Calculated properties

[r2SCAN+U] RaV₄O₈ in C2/m: density = 4.75 g/cm³, energy above competing phases = 91 meV/atom
[r2SCAN+D4] Th₂GeI₂ in R-3m: density = 7.45 g/cm³, energy above competing phases = -116 meV/atom, states at Fermi level = 0.38 per eV per atom
[r2SCAN meta-GGA] PdCu₅Ga₂ in P-4m2: density = 9.29 g/cm³, energy above competing phases = 35 meV/atom, cohesive energy = 3.84 eV/atom, states at Fermi level = 0.30 per eV per atom
[r2SCAN+rVV10] RbCdBi in P4/nmm: density = 6.38 g/cm³, energy above competing phases = -57 meV/atom, cohesive energy = 1.99 eV/atom, states at Fermi level = 0.10 per eV per atom
[r2SCAN meta-GGA] CeB₆ in Pm-3m: density = 4.84 g/cm³, energy above competing phases = -69 meV/atom, cohesive energy = 6.46 eV/atom, states at Fermi level = 0.34 per eV per atom [measured: density 4.79 g/cm³ (theoretical density)]
[r2SCAN meta-GGA] CaSiF6 in R-3: density = 2.80 g/cm³, energy above competing phases = -65 meV/atom, cohesive energy = 5.27 eV/atom [measured: CaSiF6 (tetragonal): density 2.662 g/cm³]
[HSE06 hybrid DFT] Ba₁₆Hf₃Ti₁₂SiO₄₈ in Cm, spin-unpolarized: density = 6.48 g/cm³
[r2SCAN meta-GGA] RbCuHfS₃ in Cmcm: density = 5.23 g/cm³, energy above competing phases = -97 meV/atom, cohesive energy = 4.79 eV/atom